Computed values

compound	symmetry	system	functional	remark	result
reaction Mo((CH3)3CN)2Cl2* + B* → Mo((CH3)3CN)2Cl* + BCl* on Mo(110) precovered with 24.0 B per nm²	-	1.75 nm² of surface per periodic cell	harmonic transition-state theory on optB88-vdW//rev-vdW-DF2	the same calculation in rev-vdW-DF2 missed its lab check on clean surfaces' barriers; an adsorbed state may be short-lived; the barrier may be far too high, as the path may not begin at the reactant's lowest pose; the search may have missed a lower arrangement of the layer; may be too fast, as any rise to the separated fragments isn't counted	200 °C forward rate constant per site at unit coverages, log10(k/s⁻¹) -14.7; 300 °C forward rate constant per site at unit coverages, log10(k/s⁻¹) -9.3; 400 °C forward rate constant per site at unit coverages, log10(k/s⁻¹) -5.5
Ni-decorated Σ5(001) twist GB in fcc-Rh	-	substitutional at Rh site, 2.77 solute atoms/nm²	LDA + Landauer transport	the same calculation in r2SCAN missed its lab check on pure metals' clean boundaries; what a magnetic solute adds depends strongly on the functional; the functionals differ on the solute's moment; may not be converged; its magnetic state is unsure	solute-induced increase in specific grain boundary resistance 0.042 fΩ m²; area-normalized resistance 0.462 fΩ m²; mean reflection coefficient for electrons 52.2 %; areal Landauer conductance 1.131 ×10¹⁵ S/m²
α-cristobalite SiO2(101) with 4.9 single silanols per nm²	-	band of the C-C stretch of CH3 bonded to C (mixed with the rock of CH3 bonded to C; one mode per cell) at the reacting site before the step O-Ru(EtCp)* + N2H4 → O-Ru(NHNH2)* + EtCpH (earlier: Ru(EtCp)(dmpd) binds at O-H and loses dmpd as Hdmpd; dmpd = 2,4-dimethylpentadienyl), 1.6 nm² cell	rev-vdW-DF2	-	average bond length for the stretching mode 1.529 Å
AlLuSi	#63	-	LAK	not checked against measurements	combined area of the spin-up and spin-down Fermi surfaces 16.5 Å⁻²; ⟨vF⟩ 8.06 ×10⁵ m/s; density of states at the Fermi level 0.252 states/(eV atom)
amorphous Ga-Zn mixed oxide with a molar Ga-to-Zn ratio of 5:1	-	O atom (neighbours Ga at 1.87 Å (which has 4 O), Ga at 1.92 Å (4 O), Ga at 1.92 Å (4 O); 2.08 Å from the defect) at an O vacancy (charge +2; the missing O was bonded to 4 Ga; nearest metals Ga at 2.0 Å, Ga at 2.1 Å, Ga at 2.3 Å, Ga at 2.4 Å and Ga at 3.6 Å)	r2SCAN with half a core hole	such values missed their lab check; a learned potential made the glass	O K-edge absorption onset shift relative to the same atom without the defect 0.23 eV; E_centroid(with defect) − E_centroid(without defect) for the same atom's O K-edge absorption -0.42 eV
Si(111):H with one H on every atop site	-	band of the C-C stretch of CH3 bonded to C (mixed with the N-C stretch of CH2 bonded to C and N; the lower in wavenumber of 2 such; 3 modes per cell) at the reacting site after the step Si-H* + Hf(NEtMe)4 → Si-Hf(NEtMe)3* + HNEtMe, cell covering 1.2 square nanometres	r2SCAN+rVV10	the product may have lower forms	minimum harmonic wavenumber among the band's modes 893 cm-1; ω_harm (highest mode of the band) 904 cm-1
amorphous Al2O3 with 7.2 OH per nm²	-	band of the O-H stretch of OH bonded to two Al (the higher in wavenumber of 2 such; one mode per cell), 1.1 nm² cell	DFT (PBEsol)	such values missed their lab check in r2SCAN+rVV10; one small patch, and a learned potential made the glass	vibrational frequency in the harmonic approximation 3770 cm-1
H_O (one H on an O site) in amorphous In-Ga-Sn oxide with In:Ga:Sn = 4:1:1	-	charge state -1, H bonded to Ga (1.64 Å), closest O 2.53 Å away from H	r2SCAN meta-GGA	a learned potential made the glass; this method's wavenumbers just missed their lab check	top harmonic frequency among the H vibrations 1562 cm-1; Bader charge of the hydrogen atom -0.50 e
ZnSnO3 glass	-	reaction Zn-O + H2 → Zn-H + H-O of one molecule with one Zn-O bond, one representative bond of length 1.99 Å between the attacked Zn (bound to 4 O) and the departing O (bound to 4 Zn, at 90°, 109° and 113° to the bond)	PBE0-D3(BJ) on r2SCAN+rVV10 geometries	not checked against measurements; a learned potential made the glass; the search is unsure in glasses with a metal	initial-state energy (molecule next to the bond) referenced to the free gas and the bare glass 1.08 eV
surface reaction HCOOH* → CHOH* + O* over Ir(111) in the presence of 1.9 adsorbed acac groups per nm²	-	1.61 nm² cell, acac: acetylacetonate	rev-vdW-DF2	-	TS O···C distance (bond cleavage) 1.98 Å; magnitude of the TS imaginary frequency with the slab atoms held fixed 325 cm-1; total net Bader charge of the adsorbed species in the TS geometry -0.52 e; zero-point energy contribution to the forward activation barrier -0.03 eV
the reaction cyclo[CH2CH2CH2CHCH]* → cyclo[CH2CH2CHCHCH]* + H* on Si-terminated HfSi(210) (axes b < c < a)	-	-	harmonic transition-state theory on r2SCAN+rVV10//rev-vdW-DF2	the same calculation in rev-vdW-DF2 missed its lab check on barriers	log10 of the forward rate constant in s⁻¹ at 200 °C 4.1; log10 of the forward rate constant in s⁻¹ at 300 °C 5.5; log10 of the forward rate constant in s⁻¹ at 400 °C 6.5; base-10 logarithm of the per-site reverse rate constant in s⁻¹ at 300 °C and unit coverages 9.3; log10 of the fraction of gas-phase collisions with the surface that lead to reaction at 300 °C -2.9
surface-bound Ni(C2H4)Cl on aluminum-terminated NiAl(100)	-	-	RPBE//rev-vdW-DF2	the same calculation in rev-vdW-DF2 missed its lab check	formation energy w.r.t. Ni(s) + CH4(g) + HCl(g) + H2(g) -0.47 eV
niobium diboride	#191	vacancy-mediated migration of Zr, Nb-site substitutional–vacancy pair, vacancy also on the Nb site	optB86b-vdW on r2SCAN geometries	not checked against measurements; activation energies built on it missed their lab check	barrier to migration parallel to the (001) plane 6.07 eV; upper-bound activation energy for migration in three dimensions 9.38 eV; energy of the highest solute–vacancy exchange transition state above the lowest-energy solute–vacancy pair 6.07 eV
amorphous In-Ga-Zn-O (In:Ga:Zn = 3:2:1)	-	O atom (bonded to 3 In and 1 Ga at 1.87 to 2.29 Å), no defects, quench #3	r2SCAN meta-GGA	such values missed their lab check; a learned potential made the glass	electric quadrupole coupling constant C_Q of the O-17 nucleus 2.48 MHz; quadrupole asymmetry parameter η 0.16
WC	P-6m2	interstitial Ar, Ar takes a site of C and pushes that atom out, under 1 bar of Ar, if no compound forms	PBEsol on rescaled r2SCAN geometries	not checked against measurements; the small cell strains the interstitial, raising its energy	log10 of the argon solubility (atoms per host atom) at 100 °C -218.5; log10 of the argon solubility (atoms per host atom) at 400 °C -124.3; log10 of the argon solubility (atoms per host atom) at 800 °C -80.6
a-HfO2 with OH coverage of 6.7 nm⁻²	-	N atom (bonded to 2 C and Mo; one of 2 alike) of intact adsorbed Mo(NMe2)4, θ = 0.84 nm⁻²	PBEsol ΔSCF on r2SCAN+rVV10 geometries	not checked against measurements; one small patch, and a learned potential made the glass; a lower magnetic state wasn't used; at best metastable, as a reacted form is lower	N 1s core-level BE shift referenced to N bonded to 2 C and Mo in the isolated Mo(NMe2)4 precursor -0.55 eV